Calculated properties

| Compound | Space group | Functional | Average QTAIM charge of Rb [e] | Average QTAIM charge of H [e] | Average QTAIM charge of Cl [e] | Average QTAIM charge of F [e] |
|---|---|---|---|---|---|---|
| monoclinic Rb4HCl2F | No. 10 | r2SCAN+rVV10 | 0.84 | -0.77 | -0.85 | -0.89 |